Simulation summary

Compound & Symmetry & Functional & Result \\
\hline
Rb7Mn12Sb12 & C2/m, monoclinic & r2SCAN+rVV10 & average volume of rubidium atoms by Bader partitioning 29.4 Å^3; average volume of manganese atoms by Bader partitioning 16.5 Å^3; average volume of antimony atoms by Bader partitioning 42.6 Å^3 \\
Na4SnO4 & P-1, triclinic & HSE06 & calculated smallest direct band-gap energy Eg,dir 3.77 eV; calculated energy gap including spin-orbit interaction 3.77 eV; calculated smallest same-k valence-to-conduction gap with SOC 3.77 eV \\
La3TcO6(BO3) & P63, hexagonal & r2SCAN & calculated electronic band gap 1.10 eV \\
CsTl2SbBr6 & R3, rhombohedral & r2SCAN+rVV10 & enthalpy of formation -1.02 eV/atom \\
Zr2Ge & Pnma & r2SCAN & electron occupation of the 4d subshell per zirconium atom 3.1; centre of gravity of the occupied Zr 4d states with respect to the Fermi energy -1.55 eV; electron occupation of the 4s subshell per germanium atom 1.3; centre of gravity of the occupied Ge 4s states with respect to the Fermi energy -8.74 eV; electron occupation of the 4p subshell per germanium atom 3.1; centre of gravity of the occupied Ge 4p states with respect to the Fermi energy -2.64 eV \\
CsNaZnTe2 & C2/c, monoclinic & HSE06 & calculated smallest direct band-gap energy Eg,dir 2.74 eV; calculated energy gap including spin-orbit interaction 2.55 eV; calculated smallest same-k valence-to-conduction gap with SOC 2.55 eV \\
low-temperature tetragonal Pr2NiO4 & - & r2SCAN & TN (without 4f moments) 243 K; mean-field ordering temperature excluding 4f moments 536 K; paramagnetic Curie temperature θp with 4f moments omitted -493 K; spin-wave bandwidth 157 meV; maximum magnon velocity v_max 66 km s⁻¹ \\
SrCrTcO6 & P312, trigonal & r2SCAN & enthalpy of formation -2.18 eV/atom \\
RaYbSi4N7 & P63mc, hexagonal & HSE06 & calculated smallest direct band-gap energy Eg,dir 3.56 eV \\
CaLa2YTe4 & P2/m & r2SCAN+rVV10 & density of states at the Fermi level 0.53 per eV per atom \\
Ni(C2H8N2)(C2O4) & C2/m, monoclinic & r2SCAN+rVV10 & average volume of nitrogen atoms by Bader partitioning 12.6 Å^3; average volume of hydrogen atoms by Bader partitioning 4.8 Å^3; average volume of nickel atoms by Bader partitioning 9.2 Å^3; average volume of carbon atoms by Bader partitioning 6.0 Å^3; average volume of oxygen atoms by Bader partitioning 15.0 Å^3 \\
VWMo2 & P4/mmm, tetragonal & r2SCAN & absorptive part of the interband relative permittivity at 3 eV 22; absorptive part of the interband relative permittivity at 5 eV 18 \\